First-principles data

V_O + F near the interface of a-SiO2 on a-InGaZnO4, at a depth of 3.3 Å in amorphous InGaZnO4 from interface 1
functional: DFT (r2SCAN)
remark: one site in one model; includes a wider rearrangement of the stack; a lower structure may be missing; not checked against measurements
binding energy (positive if bound) relative to interstitial F 5.1 Å into the amorphous InGaZnO4, Fermi level at the VBM of amorphous InGaZnO4: 0.39 eV
E_bind (> 0 if bound) relative to interstitial F 5.1 Å into amorphous InGaZnO4, E_F at mid-gap (a-InGaZnO4): 1.42 eV
fluorine binding energy with respect to interstitial F 5.1 Å into amorphous InGaZnO4 (positive = bound), Fermi level at the conduction-band minimum of amorphous InGaZnO4: 1.42 eV